Calculated properties

vdW-DF-C09 predicts that ordered Ga0.5Al0.5Sb (space group R3m) has a stiffness matrix element C33 of 102.9 GPa, a stiffness matrix element C44 of 25.81 GPa, an isotropic Poisson ratio (VRH) of 0.265, an empirically estimated Vickers hardness of 4.429 GPa, a longitudinal sound velocity vl (polycrystalline) of 4.376 km s⁻¹ and a polycrystalline transverse sound velocity of 2.474 km s⁻¹. Experiment gives Ga0.5Al0.5Sb (alloy, F-43m) a Knoop hardness of 335 kgf/mm² (polycrystal).
DFT (PBE) predicts that AlAg (space group R-3m) (starting from the CuPt-type structure) (remark: doubtful) has a ⟨vF⟩ of 9.565 10⁵ m/s.